First-principles data

At the r2SCAN level, tetragonal Sc₂Ni₂Sn (P4/mbm) shows a magnetic moment per atom of 0.00 μB/atom. According to r²SCAN+rVV10, orthorhombic KPtGaSe₄ (Pnma) has a magnetic moment per atom of 0.00 μB/atom. At the r²SCAN+rVV10 level, trigonal Ca₂LaNi₅ (P-3m1) (remark: the magnetic order is undecided) shows a magnetic moment per atom of 0.06 μB/atom. At the r²SCAN+U level, monoclinic NbWO₅ (C2/c) shows a magnetic moment per atom of 0.00 μB/atom. According to r²SCAN+U+rVV10, Cu16Al16Si4O41 (P1) (remark: the magnetic order is undecided) has a magnetic moment per atom of 0.03 μB/atom. According to HSEsol, Mg16Cd7SnSe8S16 (Pm) has a magnetic moment per atom of 0.00 μB/atom. At the r²SCAN+rVV10 level, cubic MoIn₂₆SnP₂₆ (F-43m) shows a magnetic moment per atom of 0.00 μB/atom. According to r2SCAN, Ta6N5 (R-3m) has a magnetic moment per atom of 0.00 μB/atom. According to r²SCANh, GaAs has a magnetic moment per atom of 0.00 μB/atom. At the r2SCAN level, orthorhombic IrB (Cmcm) shows a magnetic moment per atom of 0.00 μB/atom. At the r²SCAN+rVV10 level, hexagonal Al₄SeS₃ (P6₃/mmc) shows a magnetic moment per atom of 0.00 μB/atom. At the r2SCAN level, trigonal Ti₅Os₄ (P-3m1) shows a magnetic moment per atom of 0.00 μB/atom.